Compound; Space group; Case; Functional; Remark; Work function [eV]; experimental value
Mg₃La₃Au₂In(101̄0); No. 189; 6.5 Å thick; HSE06; -; 2.8; -
Pd4Ni2Ge2Si; Amm2; (010) surface, 21.7 Å film; PBEsol; -; 4.7; -
Hf₅VRu₄(110); No. 123; 4.5 Å thick; HSE06; "not the ground state; doubtful"; 3.9; -
Ti₂TaMo₃(110); No. 99; 8.9 Å thick; PBEsol; -; 4.6; -
Pd₅Au₇(100); No. 12; 6.4 Å thick; PBEsol; -; 5.3; -
CoNi₅(110); No. 123; 6.9 Å thick; PBEsol; -; 5.0; -
SrRhGa; P4/nmm; (101) surface, 11.2 Å film; HSE06; -; 3.8; -
Sc₄CoCu₃(110); No. 123; 4.5 Å thick; PBEsol; -; 3.4; -
Nb₂WMoC₄(112̄0); No. 156; 7.4 Å thick; PBEsol; -; 4.0; -
LaYbO3; Pnma; (100) surface, 9.0 Å film; HSE06; -; 5.1; -
6R-CaSi₂(112̄0); -; 7.7 Å thick; PBEsol; -; 3.6; -
PtCuAl4; C2/m; (001) surface, 14.1 Å film; SG4; -; 4.4; -
TiNbWAl(110); No. 99; 6.9 Å thick; PBEsol; -; 4.7; -
Co₃PtNi₂; -; thin film exposing the (001) face, around 10 angstroms thick, outermost cobalt swapped out for ruthenium; HSE06; doubtful: the run may have ended in a false, metastable or unconverged electronic or spin state; 4.8; -
CaTiIr2Ge; I-4m2; (100) surface, 4.0 Å film; mBEEF; -; 3.6; -
Fe₂PtNi(101̄0); No. 166; 6.8 Å thick; PBEsol; -; 4.9; -
Ba₂AuSe(010); No. 59; 13.1 Å thick; LDA; -; 2.2; -
ordered Ba₂Si₀.₅Ge₀.₅(112̄0); No. 166; 8.3 Å thick; HSE06; -; 2.6; -
Ag₄Cu(100); No. 129; 11.4 Å thick; PBEsol; -; 4.4; -
Sr5Si4; C2/m; (010) surface, 9.6 Å film; HISS; -; 3.2; -
CoPtCuAl₅(110); No. 99; 6.0 Å thick; HSE12s; doubtful; 4.6; -
TiNb₂Ru₃(110); No. 123; 8.6 Å thick; HSE06; -; 4.5; -
Ag₈In(100); No. 139; 17.3 Å thick; HSEsol; -; 4.1; -
PbS(112̄0); No. 194; 6.1 Å thick; PBEsol; -; 4.4; PbS (Fm-3m): work function = 4.8 eV